First-principles data

| Crystal | System | Method | Remark | Shortest bond from adsorbate Co to surface Ga [Å] | Shortest bond from adsorbate O to surface Ga [Å] | Shortest bond from adsorbate C to surface O [Å] | Largest change in Co-C bond length on adsorption [Å] | Largest change in C-O bond length on adsorption [Å] | Largest change in C-C bond length on adsorption [Å] |
|---|---|---|---|---|---|---|---|---|---|
| CoCp(CO)2 adsorbed on bare β-Ga2O3(010) | adsorbed as the whole molecule, 0.73 per square nanometre | r²SCAN+rVV10 | the surface is metastable, as it has a lower form; a bond of the surface opens | 2.40 | 1.90 | 1.29 | 0.197 | 0.132 | 0.020 |